## Ir growth on Ir(111) by thermal ALD with alternating (EtCp)Ir(cod) and H2O2 pulses, doses: 10 Pa for 2 s then 100 Pa for 10 s, with 5 s purges, cod: 1,5-cyclooctadiene
a mean-field microkinetic model on optB88-vdW//rev-vdW-DF2 (worse than guessing on published processes) results
remark: this model missed its lab check; the model has no sink for the precursor's carbon, so any that stays limits growth; self-limited growth
net number of Ir atoms deposited per unit area per cycle at 300 °C: 0.52 atoms/nm²